Simulation summary

Al on In's site near the interface of amorphous Al2O3 on amorphous In3GaZn2O8, 2.3 Å into the amorphous In3GaZn2O8 from interface 1; HISS (remark: one site in one model; a metastable level in HSE06; involves a charge at which the stack's own anions bond to each other; the same calculation in HSE06 missed its lab check); trap energy ET − EV for the +2/+1 transition, with respect to the a-In3GaZn2O8 valence band 1.73 eV
C replacing O, plus added H, near the interface of an amorphous HfO2 layer on amorphous In3GaZn2O8, 2.5 Å into the amorphous In3GaZn2O8 from interface 1; HISS (remark: one site in one model; the glass itself may hold the carrier; the passivant doesn't stay bonded at the defect; includes a wider rearrangement of the stack; its depth differs with its charge; the same calculation in HSE06 missed its lab check); trap energy ET − EV for the +7/+5 transition, with respect to the a-In3GaZn2O8 valence band 2.55 eV; trap energy ET − EV for the +5/+3 transition, with respect to the a-In3GaZn2O8 valence band 2.79 eV